Calculated properties

When Be migration by the vacancy mechanism in TaC (space group Fm-3m) (on C's site, paired with a vacancy of C) is calculated with RPBE on r2SCAN geometries (remark: not checked against measurements; activation energies built on it missed their lab check), the 3D migration barrier is 2.64 eV and the highest transition-state energy among the impurity hops, referenced to the ground-state impurity–vacancy complex is 2.64 eV.
We ran r2SCAN+rVV10//rev-vdW-DF2 on the reaction WOCl4(g) + 2 Al(CH3)3(g) → W(s) + 2 Al(CH3)Cl2(g) + CO(g) + 3 CH4(g) (remark: this method missed its lab check, putting depositions too far uphill) and found that its electronic contribution to the reaction energy is -3.17 eV, its reaction Gibbs energy at 200 °C with all gaseous species at partial pressures of 1 bar is -4.86 eV, its reaction Gibbs energy at 300 °C with all gaseous species at partial pressures of 1 bar is -5.19 eV and its reaction Gibbs energy at 400 °C with all gaseous species at partial pressures of 1 bar is -5.53 eV.
We ran HSE on Sn on In's site next to interstitial O in InGaZnO4 (space group P2/m) (with its cations ordered, on the In site with 6 O neighbours at a mean 2.19 Å, net spin 1 μB at charge 0 and 0 μB at charge -1) (remark: one charge is never the lowest (negative U); it has rearranged away from the named sites; the pair isn't bound at some charges; the carrier changes its orbital on the way; one vibration describes it poorly; such barriers missed their lab check, and real ones can be far lower) and found that its classical electron capture barrier at charge 0 from the configuration coordinate diagram is 0.34 eV and its Marcus barrier for electron capture in charge state 0 is 0.08 eV.
When the 3rd TS for Si-O cleavage with HF2⁻(aq) as the etching species and the Si(OSiH3)F2-OSiH3 cluster standing in for SiO2 (2 further explicit waters, etchant at 1 mol/L, associative path; at this point: H transfer) is calculated with B3LYP-D4/C-PCM, the Si–O distance to the leaving group is 1.824 Å and the absolute value of the imaginary frequency is 287 1/cm.
When the reaction H2O + Si(OH)3(Si(GeH3)2(SiH3)) → Si(OH)4 + SiH(GeH3)2(SiH3) in aqueous solution (1 M undissociated species in pure water, implicit solvent only) is calculated with PBE0-D3(BJ)/SMD//B3LYP-D4 (remark: checked against only a few measurements), the ΔG of reaction (25 °C) is -94.7 kJ/mol.
We ran r²SCAN on a Zn atom (neighbours O at 1.87, 1.91 and 2.03 Å; nearest metal Zn at 3.13 Å; 2.4 Å from the defect) at interstitial H (charge +1; as a hydroxyl; nearest metals Zn at 2.4 Å, In at 2.6 Å, Zn at 2.8 Å, Ga at 3.2 Å and Ga at 3.4 Å) in amorphous mixed oxide of indium, gallium and zinc in the atomic proportions 3:2:1 (remark: such values missed their lab check; a learned potential made the glass) and found that its ⁶⁷Zn quadrupolar coupling constant C_Q is 46.9 MHz and its asymmetry parameter of the nuclear quadrupole interaction is 0.66.
We ran r2SCAN+rVV10 on a gain peak (mostly the antisymmetric deformation of CH3 bonded to C) in the infrared difference spectrum (after less before, reacting groups only, field normal to the surface, 20 cm-1 line width) of the step Si-H* + Mo(NtBu)2(NMe2)2 → Si-Mo(NtBu)2(NMe2)* + HNMe2 on dimerized Si(100) slab (2×1 reconstruction, one terminal H per dimer atom) (supercell cross-section 1.2 nm²) (remark: not checked against measurements; the product may have lower forms) and found that its ΔI_IR gained per cell (equal-height single line) is 10 km/mol.
We ran HSE06-D3(BJ)//r2SCAN+rVV10 with a CCSD(T) cluster correction on the reaction O-BEt2* + NH3 → O-BEt(NH2)* + C2H6 (co-reactant's ligand exchange; following O-H* + BEt3 → O-BEt2* + C2H6; the grafted B is bonded to one O of the surface) on (101)-oriented alpha-cristobalite SiO2 with a silanol number of 4.9 OH/nm2 (all single silanols) (slab area 1.63 nm² per cell) (remark: not checked against measurements) and found that its pre-reaction adsorption energy (negative = energetically favorable) is -0.89 eV, its reaction energy after byproduct desorption, relative to the separated reactants is -1.16 eV, its relative energy of the adsorbed product state before desorption (separated reactants = 0) is -1.14 eV and its energy required to desorb the gaseous product is -0.03 eV.
We ran LAK on r2SCAN geometries on an O atom (bonded to 1 Ga and 3 Zn; 2.72 Å from the defect) at an O vacancy holding one H (charge -1; as H on metal; the missing O was bonded to 1 Ga and 3 Zn; nearest metals Zn at 1.6 Å, Zn at 2.2 Å, Zn at 2.2 Å, Ga at 2.3 Å and Zn at 3.3 Å) in amorphous Ga-Zn oxide (Ga:Zn = 1:5) (remark: such values missed their lab check; a learned potential made the glass; it may ionize in a larger cell; metals trap two of the electrons, and in HSE06 such forms are almost never as stable as charge +1; the sign means little, as η is near 1) and found that its oxygen-17 quadrupolar coupling C_Q is -2.98 MHz.
When interstitial Au in alpha-GeTe (space group R3m) is calculated with r2SCAN+rVV10, the Bader charge of the Au atom in charge state -1 is -0.40 e.
When Al at the Cu(111)/α-Al2O3(0001) coincidence interface with O-terminated α-Al2O3 (energetically preferred site, 0.72 nm² of interface per solute atom, 13:4 surface cells matched at 13.9°, mismatch strain of -4.2% and -4.2% taken up by Al2O3) is calculated with r²SCAN (remark: an idealized interface, with no sites tried inside the Al2O3; a lower, rearranged form isn't counted; the host has moments that may be an artifact), the d_min(Al-O) at the Al solute is 1.75 Å, the Bader charge of the Al solute is 2.58 e and the V_Voronoi of the Al solute is 6.4 Å^3.
We ran binary-encounter-Bethe (BEB) theory on G0W0 levels//ωB97X-D3(BJ) on gaseous SiCpF (name: (cyclopentadienyl)fluorosilicon) (remark: not checked against measurements) and found that its electron energy E_max at peak ionization cross section is 74 eV.
When an In atom (bonded to 5 O at 2.08 to 2.15 Å) in amorphous InZnO_x (In/Zn = 5/1) (defect-free, melt-quenched sample 3) is calculated with r²SCAN (remark: such values missed their lab check, which had only other elements; a learned potential made the glass; the sign means little, as η is near 1), the ¹¹⁵In quadrupolar coupling constant C_Q is -126 MHz and the asymmetry parameter of the nuclear quadrupole interaction is 1.
We ran r2SCAN+rVV10 + harmonic transition-state theory on rescaled rev-vdW-DF2 geometries and vibrations on oxygen outdiffusion at the copper (111) surface (surface coverage of 5.9 O atoms per nm², 3 per supercell, most weakly adsorbed atom going from its most favorable site no deeper than 2.15 Å to its most favorable surface site, the rest left on the surface) (remark: not checked against measurements; a host atom moved far off its site; rough, as the saddle is mainly a motion of other atoms; the saddle leads to a state with another adatom moved) and found that its log₁₀(k/s⁻¹) at 200 °C is 10.2, its log₁₀(k/s⁻¹) at 300 °C is 10.7 and its log₁₀(k/s⁻¹) at 400 °C is 11.0.
When the Ni_{Si} defect in Si2N2O (space group Cmc21, no. 36) (charge -1, spin 3/2, about C1 symmetry, nucleus: O with 1 Si at 1.59 Å and 1 Ni at 1.78 Å, 1.78 Å from the atom with the most spin) is calculated with HSE, the principal component of A(¹⁷O) with the smallest absolute value is -18.9 MHz, the oxygen-17 hyperfine interaction tensor eigenvalue with the middle absolute value is -22.4 MHz, the ¹⁷O A-tensor eigenvalue of largest magnitude is -36.0 MHz and the core-polarisation term of the isotropic ¹⁷O HFCC is 8.96 MHz.
We ran r²SCAN on the Cr_{Zn} defect in ZnSe (net magnetization 4 μB (q = 0), 5 μB (q = -1)) (remark: such values missed their lab check) and found that its Franck–Condon relaxation energy in charge state 0 after a vertical transition from charge state -1 is 0.19 eV, its Huang–Rhys factor for lattice relaxation after the charge-state change -1 → 0, evaluated in charge state 0 is 13, its 1D effective phonon energy ħΩ, charge 0, 0/-1 CCD is 12 meV, its Franck–Condon relaxation energy in charge state -1 after a vertical transition from charge state 0 is 0.21 eV, its Huang–Rhys factor for lattice relaxation after the charge-state change 0 → -1, evaluated in charge state -1 is 14 and its 1D effective phonon energy ħΩ, charge -1, 0/-1 CCD is 12 meV.
We ran GGA-PBEsol on CdS (space group P63mc, no. 186) (WZ, [2-1-10] tension, other σ_ij = 0) and found that its true stress at 15% elongation is 5.90 GPa, its true stress at 17.5% elongation is 6.28 GPa, its true stress at 19.1% elongation is 6.27 GPa, its true stress at 20% elongation is 6.35 GPa, its true stress at 20.3% elongation is 6.32 GPa and its true stress at 20.6% elongation is 6.32 GPa.
We ran ωB97M-V//ωB97X-D3(BJ) on the gas-phase dissociation Zr(NMe2)(OH)2⁺ → Zr(OH)2 + NMe2⁺ (rearranged) (remark: not checked against measurements; a ground state's spin is unsure) and found that its 0 K dissociation energy is 3.95 eV.
We ran r²SCAN on the C-O pair (C off-centre on a vacant Ni site and O off-centre on a vacant Ni site) in NiSi (space group Pnma) (MnP type structure, 96-site supercell, 2.78 Å apart, on lattice sites 2.65 Å apart, sharing no host neighbours, C beside 4 Si and 1 Ni, O beside 3 Si) and found that its excess relaxation volume of the pair over the two separated defects combined is -1.7 Å^3, its largest shift in position of any host atom is 0.69 Å, its QTAIM atomic charge q(C) is -2.49 e, its shortest C-Si interatomic distance is 1.90 Å, its displacement of C from the ideal lattice site is 0.84 Å and its QTAIM atomic charge q(O) is -1.72 e.
When the loss of one Cl atom from adsorbed SiClI to the Si/Ti-terminated Ti5Si3(0001) surface, leaving SiI* and Cl* is calculated with harmonic transition-state theory on optB88-vdW//rev-vdW-DF2 (remark: the same calculation in rev-vdW-DF2 missed its lab check on barriers; the program warned about an electronic state; no saddle, and the path may rise further), the log10(k_1/s⁻¹), forward step, T = 200 °C is 10.6, the log10(k_1/s⁻¹), forward step, T = 300 °C is 11.0, the log10(k_1/s⁻¹), forward step, T = 400 °C is 11.3 and the 300 °C reverse rate constant per site at unit coverages, log10(k/s⁻¹) is 2.9.
When WO2Cl2 on Si-terminated tetragonal WSi2(112) with 5.6 preadsorbed I atoms per nm² (cell cross-section 1.24 nm^2) is calculated with optB88-vdW//rev-vdW-DF2 (remark: the same calculation in rev-vdW-DF2 missed its lab check on clean surfaces; the surface itself rearranges; the layer rearranges into a lower form than its reference; an adsorbed state may be short-lived; may include a further rebuilding of the surface), the adsorbate binding energy (negative = attractive) is -1.22 eV.
When the Mg_{Al}–C_{N} complex in AlN (charge +1, spin 1/2, about C1 symmetry, nucleus: Al with 4 N at 1.87 to 1.99 Å, 3.0 Å from the atom with the most spin) is calculated with PBEsol on HSE06 geometries (remark: this charge is never the stable one; the isotropic part lacks core polarization), the a_iso(²⁷Al) is 26.8 MHz and the axial part b of the aluminum-27 hyperfine interaction (A∥ = A_iso + 2b) is 2.93 MHz.
We ran a mean-field microkinetic model on RPBE//rev-vdW-DF2 (worse than guessing on published processes) on Ni grown on Ni(111) by thermal ALD with NiCp(NO) as the precursor and O3 then H2 as sequential co-reactants (doses: 10 Pa for 2 s then 100 Pa for 10 s then 100 Pa for 10 s, with 5 s purges) (remark: this model missed its lab check; the model has no sink for the precursor's carbon, so any that stays limits growth; no sign that the precursor is stable) and found that its maximum deposition temperature within the ALD window, scanned from 50 to 400 °C is 400 °C.
We ran GGA-PBEsol on polar orthorhombic (Pca21) ZrO2 with Y on 6.25% of the cation sites and Cl on 3.12% of the anion sites (zero external stress, single Zr30Y2O62Cl2 SQS cell, concerted ferroelectric switching via tetragonal geometry) (remark: not checked against measurements) and found that its energy barrier for polarization reversal is 63.0 meV per formula unit, its ΔE(reversed − initial), same dopant site occupancy is 3.7 meV per formula unit and its switched charge density along c divided by two (P_s) is 52.0 μC/cm².
When the reaction Al(CH3CH(CH2)CH3)Cl* → AlCl* + CH3CH(CH2)CH3* on Al/Cu-terminated θ-CuAl2(101) is calculated with harmonic transition-state theory on r2SCAN+rVV10//rev-vdW-DF2 (remark: the same calculation in rev-vdW-DF2 missed its lab check on barriers), the log10(k_1/s⁻¹), forward step, T = 200 °C is 6.9, the log10(k_1/s⁻¹), forward step, T = 300 °C is 7.9, the log10(k_1/s⁻¹), forward step, T = 400 °C is 8.5 and the 300 °C reverse rate constant per site at unit coverages, log10(k/s⁻¹) is 7.2.
We ran DLPNO-CCSD(T)/CBS//B3LYP-D4 plus ωB97M-V/SMD solvation on the breaking of the Al-N bond in a cluster model of AlN, AlCl2(H2O)-NH2, on reaction with HCl in the aqueous phase (1 M pre-complexed etchant, +3 explicit H2O, new metal-ligand bond forms first) (remark: this method missed its lab check; the metal has fewer neighbors than in many solids, so may react far more easily than its film; the metal may hold too few waters; ωB97M-V's barriers on metals are below measured ones) and found that its Gibbs energy of activation at 25 °C taken as the largest increase from the reactants or any preceding minimum is 83.6 kJ/mol and its log10 k (Eyring, per bond, k in s⁻¹, 25 °C, 1 M preassociated etchant) is -1.9.
We ran r²SCAN on Ho-doped m-ZrO2 (P21/c), 18.8 cat% Ho, with 4.69% compensating O vacancies (zero stress, one Zr26Ho6O61 special quasirandom structure (SQS)) (remark: not checked against measurements) and found that its shortest edge length of the pseudo-cubic unit cell is 5.220 Å, its intermediate edge length of the pseudocubic cell is 5.245 Å and its largest of the three pseudocubic cell lengths is 5.364 Å.
We ran LAK on r2SCAN geometries on an O atom (bonded to 2 In and 2 Ga; 3.83 Å from the defect) at an O vacancy holding two H (charge +2; as one H on metal and a hydroxyl; the missing O was bonded to 2 In and 1 Ga; nearest metals Ga at 1.7 Å, In at 2.3 Å, In at 2.9 Å, In at 3.3 Å and Zn at 3.4 Å) in amorphous In-Ga-Zn oxide (In:Ga:Zn = 3:1:1) (remark: such values missed their lab check; a learned potential made the glass; includes a lasting rearrangement of the glass) and found that its oxygen-17 quadrupolar coupling C_Q is 2.77 MHz.
We ran HSE06 on r2SCAN geometries on an In atom (neighbours O at 2.11, 2.11, 2.13, 2.17, 2.27 and 2.37 Å; nearest metal In at 3.16 Å; 4.71 Å from the defect) at an O vacancy holding one H (charge 0; as H on metal; the missing O was bonded to 2 In and 1 Ga; nearest metals Ga at 2.0 Å, In at 2.0 Å, In at 2.1 Å, In at 3.7 Å and Ga at 3.7 Å) in amorphous In-Ga oxide (In:Ga = 1:1) (remark: a learned potential made the glass; it may ionize in a larger cell; this form is never the stable one in HSE06) and found that its s-orbital spin population in the atom's PAW sphere is 0.005 electrons, its l = 1 projected spin population in the atom's PAW augmentation sphere is 0.002 electrons and its d component of the site-projected spin magnetisation (PAW sphere) is 0.001 electrons.
We ran DD-PBE0 on HSE06 geometries on the Zr_{Hf}–La_{Hf} complex in monoclinic HfO2 (charge +1, spin 1, about C1 symmetry, nucleus: Zr with 7 O at 2.05 to 2.20 Å, part of the defect, 2.05 Å from the atom with the most spin) and found that its ⁹¹Zr quadrupole coupling constant C_Q is 11.2 MHz and its spin-up minus spin-down electron count in the atom's Voronoi cell is -0.026 electrons.
We ran PBE0-D3(BJ)/SMD//B3LYP-D4 on the aqueous cleavage of the Ge-O bond of Ge(OH)F2-OSiH3 (a cluster model of SiGe's oxide) by water (3 further explicit waters, in pure water, an alternative to the lowest path found, associative path) (remark: this method missed its lab check; rough, as a constrained structure stands in for a saddle) and found that its Gibbs energy of activation at 25 °C taken as the largest increase from the reactants or any preceding minimum is 29.2 kJ/mol.
We ran HSE06 ΔSCF on r2SCAN+rVV10 geometries on an O atom (bonded to H and C, and to Si of the surface; donating an H bond to N) of intact adsorbed MeOH on a-Si3N4 whose surface holds 4.3 F and 4.3 NH per nm² (adsorbate coverage of 0.86 per nm²) (remark: its lab check passed, but had no case like this; one small patch, and a learned potential made the glass; the surface is metastable, as it has a lower form) and found that its O 1s core ionization energy (relative to the vacuum level of the surface with no adsorbate, calibrated using one experimental peak) is 538.93 eV.